| compound | space group | system | theory | remark | result |
|---|---|---|---|---|---|
| Ni5AuAgIn5 | Cm | platinum replacing nickel (site 1 of 3), 1 in 15 | PET-OMat-S (machine-learned potential) | - | substitutional energy -0.62 eV |
| TaPtSe2Te2 | Pm | - | LDA | doubtful: it includes the strain energy of another functional's geometry | E_f -0.41 eV/atom |
| PtCuAl6 | P4/mmm | neutral antisite aluminum on the platinum sublattice, 32-atom cell | revTPSS | - | D(E) averaged from about 0.4 eV below to about 0.4 eV above E_F 0.314 states/eV per atom |
| Sc2IrO6 | P42/mnm | neutral missing oxygen atom (site 1 of 2), 36-atom cell | r2SCAN+rVV10 | - | D(E) averaged from about 0.4 eV below to about 0.4 eV above E_F 0.598 states/eV per atom |